Calculated properties

| Formula | Case | Method | Remark | log10 of the net rate per site in s⁻¹ at 150 °C, ignoring competing reactions | log10 of the net rate per site in s⁻¹ at 250 °C, ignoring competing reactions | log10 of the net rate per site in s⁻¹ at 350 °C, ignoring competing reactions |
|---|---|---|---|---|---|---|
| amorphous SiO2 with 4.1 OH per nm² | reaction O-H* + ZrCp(NMe2)3 → O-Zr(C5H5)(NMe2)2* + HNMe2 (ZrCp(NMe2)3 = (cyclopentadienyl)tris(dimethylamido)zirconium) at a full inhibitor layer of (dimethylamino)trimethylsilane (bound by SiMe3(NMe2) + H* → SiC3H9* + C2H7N; 2.8 per nm²), less one molecule per cell,, 1.45 nm² cell, gas at 10 Pa | transition-state theory on HSE06-D3(BJ)//r2SCAN+rVV10 | not checked against measurements; an unconfirmed saddle; one patch of a glass that a learned potential made; the separated products may be too high; the slab has a lower form; with estimated vibrations | 3.4 | 2.2 | 1.3 |